We ran r²SCAN on AsAuNa2 (No. 63) and found that its density is 5.89 g/cm³, its energy above competing phases is -78 meV/atom and its cohesive energy is 2.70 eV/atom.
We ran HSE on F7RbY2 (No. 65) and found that its formation energy is -4.1 eV/atom.